Simulation summary

the second transition state in the aqueous cleavage of the Si-O bond of Si(OH)2F-OSiH3 (a cluster model of SiO2) by F⁻, no further explicit waters, etchant at 1 mol/L, associative path; at this point: Si-O breaks | B3LYP-D4/C-PCM | distance between the central Si and the leaving O: 2.568 angstrom | imag. freq. (abs. value): 136 cm^-1
product complex of the gas-phase ligand exchange Cu(dmap)2 + SiH(CH3)3 → CuH(dmap) + Si(CH3)3(OCH(CH2N(CH3)2)(CH3)), doublet; dmap: 1-dimethylamino-2-propoxide | ωB97X-D3(BJ) | Si–O separation for the bond created by the reaction: 1.66 angstrom | Mayer bond order of the Si–O bond formed in the reaction: 1.05
reaction of SiCl(CH3)2(OH) with H2O to form SiCl(CH3)(OH)2 and CH4 in the gas phase | ωB97X-D3(BJ) | d(Si–O) of the new bond in the first product: 1.63 angstrom | MBO of the newly formed Si–O bond in product 1: 1.28 | charge on Si in the first product from Hirshfeld population analysis: 0.48 e | length of the newly formed H–C bond in the second product: 1.10 angstrom | MBO of the newly formed H–C bond in product 2: 1.00
fourth transition state for breaking the Si-O bond of SiF3-OSiH3 by water in aqueous solution, with SiF3-OSiH3 as a cluster model of SiO2, 2 further explicit waters, in pure water, associative path; at this point: Si-O breaks | B3LYP-D4/C-PCM | distance between the central Si and the leaving O: 2.248 angstrom | imag. freq. (abs. value): 92 cm^-1
the gas-phase protolysis Si(OCH3)2(OH)2 + H2O → Si(OCH3)(OH)3 + CH3OH | ωB97X-D3(BJ) | d(Si–O) of the new bond in the first product: 1.64 angstrom | MBO of the newly formed Si–O bond in product 1: 1.26 | charge on Si in the first product from Hirshfeld population analysis: 0.56 e | length of the newly formed H–O bond in the second product: 0.96 angstrom | MBO of the newly formed H–O bond in product 2: 0.98
first intermediate along the water-hydrolysis pathway of the Si-O bond of Si(OSiH3)(OH)2-OSiH3 (SiO2 cluster) in aqueous solution, 2 further explicit waters, in pure water, associative path; at this point: adduct | B3LYP-D4/C-PCM | distance between the central Si and the leaving O: 1.653 angstrom
the first transition state in the aqueous cleavage of the Si-O bond of Si(OSiH3)(OH)2-OSiH3 (a cluster model of SiO2) by HF2⁻, 2 further explicit waters, etchant at 1 mol/L, associative path; at this point: Si-F forms | B3LYP-D4/C-PCM | distance between the central Si and the leaving O: 1.680 angstrom | imag. freq. (abs. value): 128 cm^-1 | forming Si–F bond distance: 2.167 angstrom | angle between the forming bond and the leaving-group bond: 178 °
reactant complex of the gas-phase reaction MoO2(acac)2 + cyclo[NHSiH2NHSiH2] → MoO2(NHSiH2NHSiH2OC(CH3)(CHC(O)(CH3)))(acac), singlet; second reactant: a molecular model of a silazane ring of two Si; surface modeled: silicon nitride; acac: acetylacetonate | ωB97X-D3(BJ) | Si–O separation for the bond created by the reaction: 3.28 angstrom | Mayer bond order of the Si–O bond formed in the reaction: 0.00
third transition state in the aqueous cleavage of the Si-O bond of Si(CH3)2F-OSiH3 (a cluster model of a low-k organosilicate) by water, 3 further explicit waters, in pure water, associative path; at this point: Si-O breaks and H transfer | B3LYP-D4/C-PCM | distance between the central Si and the leaving O: 1.954 angstrom | imag. freq. (abs. value): 294 cm^-1
fourth transition state in the aqueous cleavage of the Si-O bond of Si(OSi(OH)3)F2-OSi(OH)3 (a cluster model of SiO2) by acid hydrolysis with H3O⁺, 3 further explicit waters, etchant at 1 mol/L, associative path; at this point: Si-O breaks | B3LYP-D4/C-PCM | distance between the central Si and the leaving O: 2.231 angstrom | imag. freq. (abs. value): 148 cm^-1
intermediate (INT) along the aqueous-phase pathway for Si–O bond breaking by the H2PO4⁻ anion in the Si(OSiH3)3-OSiH3 cluster model of SiO2, 3 further explicit waters, etchant at 1 mol/L, associative path; at this point: adduct | B3LYP-D4/C-PCM | distance between the central Si and the leaving O: 1.685 angstrom
product complex of the gas-phase silylation Ni(dmap)2 + Si2H6 → Ni(SiH3)(dmap) + SiH3OCH(CH2N(CH3)2)(CH3), singlet; dmap: 1-dimethylamino-2-propoxide | ωB97X-V (remark: spin-contaminated) | Si–O separation for the bond created by the reaction: 1.70 angstrom | Mayer bond order of the Si–O bond formed in the reaction: 0.93
first intermediate along the water-hydrolysis pathway of the Si-O bond of SiF3-OSiH3 (SiO2 cluster) in aqueous solution, 6 further explicit waters, in pure water, associative path; at this point: adduct | B3LYP-D4/C-PCM | distance between the central Si and the leaving O: 1.660 angstrom
second transition state in the aqueous cleavage of the Si-O bond of Si(C6H5)(OH)2-OSiH3 (a cluster model of a low-k film or a silane's monolayer) by water, 3 further explicit waters, in pure water, associative path; at this point: H transfer | B3LYP-D4/C-PCM | distance between the central Si and the leaving O: 1.782 angstrom | imag. freq. (abs. value): 475 cm^-1
second transition state in the aqueous cleavage of the Si-O bond of Si(CH2Cl)(CH3)2-OSiH3 (a cluster model of a silylated oxide or low-k film) by HF, 3 further explicit waters, etchant at 1 mol/L, associative path; at this point: Si-O breaks and 2 H transfers | B3LYP-D4/C-PCM | distance between the central Si and the leaving O: 1.838 angstrom | imag. freq. (abs. value): 584 cm^-1
third saddle point along the reaction coordinate for Si–O cleavage by OH⁻ in water (SiO2 modeled as a SiF3-OSi(OH)3 cluster), 6 further explicit waters, etchant at 1 mol/L, associative path; at this point: Si-O forms | B3LYP-D4/C-PCM | distance between the central Si and the leaving O: 1.697 angstrom | imag. freq. (abs. value): 87 cm^-1 | forming Si–O bond distance: 2.924 angstrom | angle between the forming bond and the leaving-group bond: 85 °
second intermediate in the aqueous cleavage of the Si-O bond of SiF3-OSn(OH)3 (a cluster model of a silicate of Sn) by H3PO4, 3 further explicit waters, etchant at 1 mol/L, associative path; at this point: adduct | B3LYP-D4/C-PCM | distance between the central Si and the leaving O: 1.797 angstrom
second intermediate in the aqueous cleavage of the Si-O bond of Si(OH)2-O in the ring Si(OH)2O(SiH2O)3 (a cluster model of SiO2) by two HF, 3 further explicit waters, etchant at 1 mol/L, its parts already together, associative path; at this point: adduct | B3LYP-D4/C-PCM | distance between the central Si and the leaving O: 1.652 angstrom | internuclear separation R(Si–F) of the new bond: 1.708 angstrom | new bond–leaving group bond angle: 93 °
the first intermediate in the aqueous cleavage of the Si-O bond of Si(OSiH3)(OH)2-OSiH3 (a cluster model of SiO2) by H3PO4, 1 further explicit water, etchant at 1 mol/L, associative path; at this point: adduct | B3LYP-D4/C-PCM | distance between the central Si and the leaving O: 1.650 angstrom
second transition state in the aqueous cleavage of the Si-O bond of Si(OSiH3)2(OH)-OH (a cluster model of SiO2) by HF with H3PO4, 3 further explicit waters, etchant at 1 mol/L, its parts already together, associative path; at this point: H transfer | B3LYP-D4/C-PCM | distance between the central Si and the leaving O: 1.714 angstrom | imag. freq. (abs. value): 512 cm^-1
the first transition state in the aqueous cleavage of the Si-O bond of Si(OSiH3)F2-OSiH3 (a cluster model of SiO2) by HF2⁻, 4 further explicit waters, etchant at 1 mol/L, associative path; at this point: Si-F forms | B3LYP-D4/C-PCM | distance between the central Si and the leaving O: 1.609 angstrom | imag. freq. (abs. value): 148 cm^-1 | forming Si–F bond distance: 2.340 angstrom | angle between the forming bond and the leaving-group bond: 82 °
second transition state in the aqueous cleavage of the Si-O bond of Si(OH)3-OSO2OH (a cluster model of SiO2 in sulfuric acid) by H3PO4 with H3O⁺, 3 further explicit waters, etchant at 1 mol/L, its parts already together, associative path; at this point: H transfer | B3LYP-D4/C-PCM | distance between the central Si and the leaving O: 1.692 angstrom | imag. freq. (abs. value): 404 cm^-1
first transition state in the aqueous cleavage of the Si-O bond of Si(OH)3-OB(OH)3⁻ (a cluster model of borosilicate glass) by H2F3⁻, 3 further explicit waters, etchant at 1 mol/L, associative path; at this point: Si-F forms | B3LYP-D4/C-PCM (remark: continuum solvation is poor at so high a charge) | distance between the central Si and the leaving O: 1.629 angstrom | imag. freq. (abs. value): 178 cm^-1 | forming Si–F bond distance: 2.153 angstrom | angle between the forming bond and the leaving-group bond: 83 °
intermediate in the aqueous cleavage of the Si-O bond of SiH2(SiH3)-OH (a cluster model of silicon) by water (helped by H3PO4), 3 further explicit waters, etchant at 1 mol/L, associative path; at this point: adduct | B3LYP-D4/C-PCM | distance between the central Si and the leaving O: 1.900 angstrom
second transition state in the aqueous cleavage of the Si-O bond of Si(C6H5)(OH)2-OSiH3 (a cluster model of a low-k film or a silane's monolayer) by water (helped by H3PO4), 3 further explicit waters, etchant at 1 mol/L, associative path; at this point: 2 H transfers | B3LYP-D4/C-PCM | distance between the central Si and the leaving O: 1.826 angstrom | imag. freq. (abs. value): 525 cm^-1
third saddle point along the reaction path for Si–O bond rupture by HF in water-solvated Si(OH)2F-OSi(OH)3 (cluster model for SiO2), 4 further explicit waters, etchant at 1 mol/L, associative path; at this point: Si-O breaks | B3LYP-D4/C-PCM | distance between the central Si and the leaving O: 2.216 angstrom | imag. freq. (abs. value): 120 cm^-1
second transition state in the aqueous cleavage of the Si-O bond of SiF3-OHf(OH)3 (a cluster model of a silicate of Hf) by acid hydrolysis with H3O⁺, 3 further explicit waters, etchant at 1 mol/L, associative path; at this point: 2 H transfers | B3LYP-D4/C-PCM | distance between the central Si and the leaving O: 1.675 angstrom | imag. freq. (abs. value): 594 cm^-1
intermediate in the aqueous cleavage of the Si-O bond of Si(CH3)(OH)2-OH (a cluster model of a low-k organosilicate) by OH⁻, 3 further explicit waters, etchant at 1 mol/L, associative path; at this point: adduct | B3LYP-D4/C-PCM | distance between the central Si and the leaving O: 1.717 angstrom
intermediate (INT) along the aqueous-phase pathway for Si–O bond breaking by the OH⁻ anion in the Si(OSiH3)(OH)2-OSiH3 cluster model of SiO2, 4 further explicit waters, etchant at 1 mol/L, associative path; at this point: adduct | B3LYP-D4/C-PCM | distance between the central Si and the leaving O: 1.791 angstrom
the transition state in the aqueous cleavage of the Si-O bond of Si(CH=CH2)(CH3)2-OSiH3 (a cluster model of a silylated oxide or low-k film) by acid hydrolysis with H3O⁺, 3 further explicit waters, etchant at 1 mol/L, direct path with no adduct; at this point: Si-O forms, Si-O breaks and H transfer | B3LYP-D4/C-PCM | distance between the central Si and the leaving O: 1.805 angstrom | imag. freq. (abs. value): 60 cm^-1 | forming Si–O bond distance: 2.894 angstrom | angle between the forming bond and the leaving-group bond: 177 °
first intermediate along the water-hydrolysis pathway of the Si-O bond of Si(OSiH3)F2-OSiH3 (SiO2 cluster) in aqueous solution, 1 further explicit water, in pure water, associative path; at this point: adduct | B3LYP-D4/C-PCM | distance between the central Si and the leaving O: 1.637 angstrom
the first transition state in the aqueous cleavage of the Si-O bond of SiF-O at a corner of the prism Si6O9, on the edge between its two triangles, whose other corners bear H (a cluster model of SiO2) by HF with H3O⁺, 3 further explicit waters, etchant at 1 mol/L, its parts already together, associative path; at this point: Si-F forms and H transfer | B3LYP-D4/C-PCM | distance between the central Si and the leaving O: 1.631 angstrom | imag. freq. (abs. value): 174 cm^-1 | forming Si–F bond distance: 2.245 angstrom | angle between the forming bond and the leaving-group bond: 81 °